compound & space group & system & theory & ΔE$_{f}$ [eV] \\
\hline
barium platinum antimonide BaPtSb & P-6m2 & neutral platinum vacancy defect (VPt), 24-atom cell, from the pure elements & DFT-PBE & 1.09 \\